CuMn [P4/mmm] by DFT (r2SCAN) (remark: doubtful: it relaxed to a cell whose proportions differ from the given one's by over 8%) → volume 13 Å³ per atom
ZnCd4S2Se3 [R3m] by DFT (LDA) → energy of formation -0.6 eV per atom
MgPb3S3Se [R3m] by optB88-vdW → energy of formation -0.9 eV per atom
GaBAs2 [P-4m2], at 3 GPa by hybrid DFT (HSE06) → computed band gap 1.1 eV
Ir2O8RuV [Immm] by DFT (r2SCAN) → density of states within about 0.4 eV of the Fermi level 0.426 states/eV per atom, spin polarisation near the Fermi level 16.28 %, largest spin moment on one atom 0.984 μB
GaIn2SeTe2 [P-3m1] by optPBE-vdW (remark: doubtful) → density of states within about 0.2 eV of the Fermi level 0.459 states/eV per atom
Ag2BaInMg [I-4m2] by HISS → computed band gap 0.0 eV
AlNaSe2 [C2], uniaxial strain ε = +1.2% along [010] by MACE-MPA-0 (machine-learned potential) → energy relative to the unstrained cell 0.354 meV/atom, uniaxial stress, positive in tension 0.253 GPa
AsCaMgSbSr [Cmc2_1] by DFT-PBEsol → bulk modulus 40 GPa
TaNbCr4 [I-4m2] by DFT (r2SCAN) → density of states within about 0.4 eV of the Fermi level 0.988 states/eV per atom, highest zone-centre vibration of the computed cell 412.9 cm⁻¹, energy of mixing from TaCr2 and NbCr2 in the Fd-3m structure 0.352 meV/atom
ScSi (scandium monosilicide) [Pnma] by PET-OMAD-S (machine-learned potential) (remark: without LO-TO splitting) → top optical phonon 409 cm⁻¹
Fr2BaSrF6 [Fm-3m], +2% biaxial strain in the (111) plane by PET-MAD-S 1.6 (machine-learned potential) → lowest optical phonon at the zone centre (negative if imaginary) -45.90 cm⁻¹
Sr4CdO5 [I4/mmm] by MGGAC → mean electron mass 0.50 electron masses
CaI6MgV [P312], (0001) in-plane biaxial strain of +2%, no out-of-plane cell relaxation by r²SCANh → computed band gap 3.6 eV
CKNO [R3m] by DFT (r2SCAN) → lowest optical phonon at the zone centre (negative if imaginary) 123.0 cm⁻¹
LuNbS4 [C2/c] by DFT (r2SCAN) → lowest optical phonon at the zone centre (negative if imaginary) 73.15 cm⁻¹
BeCd3Se2Te2 [C2] by DFT-PBEsol (remark: doubtful) → mean electronic relative permittivity 8.155, long-wavelength refractive index (mean over directions) 2.856
AgBaF3 [Pm-3m] by hybrid DFT (HSE06) → computed band gap 1.9 eV
CaClI [C2/m], P = 2 GPa by HSE06+BSE → binding energy of the lowest direct exciton 0.811 eV, refractive index at 589 nm with excitons 2.082
wurtzite beryllium telluride [P6_3mc], +0.75% equibiaxial strain in (11-20) by hybrid DFT (HSE06) → volume 23 Å³ per atom
MgNiGa [I4mm] by DFT (r2SCAN) → elastic constant C13 65.59 GPa, elastic constant C33 111.7 GPa, elastic constant C44 79.07 GPa, Poisson's ratio (Hill average) 0.272, longitudinal speed of sound in a polycrystal 5.137 km/s, transverse speed of sound in a polycrystal 2.876 km/s
BCa3O3P [P6_3/mmc] by r²SCAN+D4 → computed smallest direct gap 2.977 eV
Cd3CsLiO4 [Cm] by DFT (r2SCAN) (remark: without LO-TO splitting) → top optical phonon 513 cm⁻¹
In2Ga4PAs5 [P3m1] by HISS → computed band gap 1.2 eV